First-principles data

Formula	Symmetry	System	Method	Remark	Result
Ti2AlN	P63/mmc	Ga substituting for Al, 25% Ga	TPSS	-	near-Fermi-level density of states (DOS, window half-width ≈ 0.4 eV) 0.436 states/eV per atom
TaSnSe4	P2/m	-	r²SCAN+rVV10	doubtful: it includes the strain energy of another functional's geometry	formation energy -0.6 eV per atom